DFT results

compound  symmetry  theory  ML-potential energy difference with respect to the mixture or the alternative candidate [meV per atom]  P_MLIP (DFT cell) [GPa]
Rb2Fe3U2O10  P1  the learned potential PET-OMATPES (at r2SCAN+U's structures)  101  -1.3